First-principles data

1. rhombohedral neodymium aluminate, O vacancy (VO): the study of a defect in DD-RSH-CAM (with r²SCAN's lattice and size correction) (remark: 4f levels left out) anion vacancy donor level below the conduction band minimum (DD-RSH-CAM) 2.52 eV, deepest defect level from the nearest band edge (DD-RSH-CAM) 3.01 eV
2. Li3NaS2 (P2_1/m), S vacancy (VS): the study of a defect in DD-RSH-CAM (with r²SCAN's lattice and size correction) anion vacancy donor level below the conduction band minimum (DD-RSH-CAM) 2.19 eV, defect acceptor ionization energy E_A − E_V from DD-RSH-CAM 5.12 eV, deepest defect level from the nearest band edge (DD-RSH-CAM) 2.79 eV
3. orthorhombic sodium tantalate (Pnma), O vacancy (VO): the study of a defect in DD-RSH-CAM (with r²SCAN's lattice and size correction) anion vacancy donor level below the conduction band minimum (DD-RSH-CAM) 0.11 eV, deepest defect level from the nearest band edge (DD-RSH-CAM) 0.55 eV
4. actinium oxyfluoride (R-3m), O vacancy (VO): the study of a defect in DD-RSH-CAM (with r²SCAN's lattice and size correction) anion vacancy donor level below the conduction band minimum (DD-RSH-CAM) 1.61 eV, defect acceptor ionization energy E_A − E_V from DD-RSH-CAM 6.31 eV, deepest defect level from the nearest band edge (DD-RSH-CAM) 2.71 eV
5. Be2MgN2 (P-3m1), N vacancy (VN): the study of a defect in DD-RSH-CAM (with r²SCAN's lattice and size correction) anion vacancy donor level below the conduction band minimum (DD-RSH-CAM) 1.48 eV, defect acceptor ionization energy E_A − E_V from DD-RSH-CAM 5.09 eV, deepest defect level from the nearest band edge (DD-RSH-CAM) 1.48 eV
6. w-BN (P63mc), N vacancy: the study of a defect in DD-RSH-CAM (with r²SCAN's lattice and size correction) anion vacancy donor level below the conduction band minimum (DD-RSH-CAM) 2.60 eV, defect acceptor ionization energy E_A − E_V from DD-RSH-CAM 4.78 eV, deepest defect level from the nearest band edge (DD-RSH-CAM) 2.60 eV
7. lanthanum sulfide chloride (P2_1/c), S vacancy (VS): the study of a defect in DD-RSH-CAM (with r²SCAN+rVV10's lattice and size correction) anion vacancy donor level below the conduction band minimum (DD-RSH-CAM) 1.16 eV, deepest defect level from the nearest band edge (DD-RSH-CAM) 1.86 eV
8. MgS2Zn (Pna2_1), S vacancy (VS): the study of a defect in DD-RSH-CAM (with r²SCAN's lattice and size correction) anion vacancy donor level below the conduction band minimum (DD-RSH-CAM) 2.20 eV, defect acceptor ionization energy E_A − E_V from DD-RSH-CAM 4.41 eV, deepest defect level from the nearest band edge (DD-RSH-CAM) 2.20 eV
9. LuAlO3 (Pnma), O vacancy: the study of a defect in DD-RSH-CAM (with r²SCAN's lattice and size correction) anion vacancy donor level below the conduction band minimum (DD-RSH-CAM) 3.98 eV, defect acceptor ionization energy E_A − E_V from DD-RSH-CAM 8.07 eV, deepest defect level from the nearest band edge (DD-RSH-CAM) 4.39 eV